B diffusion along the Σ3(111)[1-10] symmetric tilt GB in bcc W was studied in RPBE (remark: the same calculation in r2SCAN missed its lab check), where its migration barrier of the interstitial B (along [1-10]) equals 2.32 eV and its migration barrier of the interstitial B (along [11-2]) equals 2.32 eV.
Within RPBE, B diffusion in bulk bcc Mo (remark: the same calculation in r2SCAN missed its lab check) is found to have a migration barrier of the interstitial B of 1.20 eV.